First-principles data

Crystal, System, Theory, Remark, Result
amorphous hydrogenated silicon carbonitride (a-SiCN:H) containing 39 at.% hydrogen (Si₃₆N₂₂C₂₈H₅₄ model), "reaction Si-C + H2S → Si-SH + H-C of one molecule with one Si-C bond, final state, single site selected for low ETS, initially d(Si–C) = 1.92 Å, attacked Si bonded to 2 N + 2 C, leaving C to 1 H + 3 Si at θ = 93°, 102°, 146° from this bond", r2SCAN+rVV10, the glass is a bond-switching model, leaving-group distance d(Si–C_lg) at the attacked Si 3.03 Å; Si(attacked)–S(molecule) distance 2.20 Å; d(S_molecule–H_transferred) 2.05 Å; distance of the transferred hydrogen atom from the leaving carbon atom 1.09 Å
"SiO₂(101) (α-cristobalite, single SiOH: 4.9 nm⁻²)", "N atom (in C8H24N4Ta; bonded to 2 C and Ta; accepting an H bond from O; one of 4 alike) of the adsorbed product of the step O-H* + Ta(NMe2)5 → O-Ta(NMe2)4* + HNMe2, 0.61 nm⁻² coverage", r2SCAN ΔSCF on r2SCAN+rVV10 geometries, "its lab check passed, but had no case like this; the product may have lower forms", N 1s core-electron binding energy (CEBE) from the adsorbate-free substrate's vacuum level on a scale anchored to one measured line 403.55 eV